beta-Si3N4 [P63/m], O on N's site next to a vacancy of Si, charge -3, on the N site with 3 Si at 1.73 Å
functional: r2SCAN
remark: such values missed their lab check
initial-state N 1s BE shift vs. pristine bulk (one atom, 2.3 Å from defect center): -3.78 eV
initial-state chemical shift of the N 1s binding energy with respect to the defect-free host, averaged over 2 atoms located 2.4 Å from the center of the defect: -3.98 eV
initial-state N 1s BE shift vs. pristine bulk (one atom, 2.8 Å from defect center): -1.36 eV
initial-state chemical shift of the N 1s binding energy with respect to the defect-free host, averaged over 2 atoms located 3.0 Å from the center of the defect: -1.42 eV
initial-state chemical shift of the N 1s binding energy with respect to the defect-free host, averaged over 2 atoms located 3.1 Å from the center of the defect: -1.17 eV
initial-state chemical shift of the N 1s binding energy with respect to the defect-free host, averaged over 2 atoms located 3.4 Å from the center of the defect: -1.13 eV

wurtzite GaN [P63mc], Al on Ga's site next to interstitial H, charge +1
functional: r2SCAN
remark: such values missed their lab check
initial-state N 1s BE shift vs. pristine bulk (one atom, 1.0 Å from defect center): 0.74 eV
initial-state chemical shift of the N 1s binding energy with respect to the defect-free host, averaged over 2 atoms located 2.3 Å from the center of the defect: 0.17 eV
initial-state N 1s BE shift vs. pristine bulk (one atom, 2.7 Å from defect center): 0.05 eV
initial-state N 1s BE shift vs. pristine bulk (one atom, 2.8 Å from defect center): 0.61 eV
initial-state chemical shift of the N 1s binding energy with respect to the defect-free host, averaged over 2 atoms located 3.7 Å from the center of the defect: 0.61 eV
initial-state N 1s BE shift vs. pristine bulk (one atom, 5.2 Å from defect center): 0.71 eV

Si2N2O [Cmc21], C on N's site next to a vacancy of O, charge +1
functional: r2SCAN
remark: such values missed their lab check
initial-state N 1s BE shift vs. pristine bulk (one atom, 3.8 Å from defect center): 1.71 eV
initial-state O 1s BE shift vs. pristine bulk (one atom, 3.9 Å from defect center): 0.23 eV
initial-state O 1s BE shift vs. pristine bulk (one atom, 4.0 Å from defect center): 0.20 eV
initial-state N 1s BE shift vs. pristine bulk (one atom, 4.0 Å from defect center): 1.59 eV
initial-state N 1s BE shift vs. pristine bulk (one atom, 4.1 Å from defect center): 1.59 eV

wurtzite AlN [P63mc], Mg on Al's site next to a vacancy of N, charge +2
functional: r2SCAN
remark: such values missed their lab check
nitrogen 1s initial-state chemical shift in binding energy, referenced to the perfect lattice and averaged over the 2 atoms in the lower-valued of 2 distinct sets lying 2.4 Å from the centre of the defect: 0.21 eV
initial-state N 1s core-level shift (CLS, binding-energy scale) from pristine bulk for one atom in the shell 2.4 Å from the defect center, higher in value of the shell's 2 site classes: 0.44 eV
initial-state N 1s BE shift vs. pristine bulk (one atom, 2.9 Å from defect center): 1.09 eV
initial-state chemical shift of the N 1s binding energy with respect to the defect-free host, averaged over 2 atoms located 3.3 Å from the center of the defect: 1.38 eV
initial-state chemical shift of the N 1s binding energy with respect to the defect-free host, averaged over 2 atoms located 4.0 Å from the center of the defect: 1.31 eV
initial-state N 1s BE shift vs. pristine bulk (one atom, 5.2 Å from defect center): 1.59 eV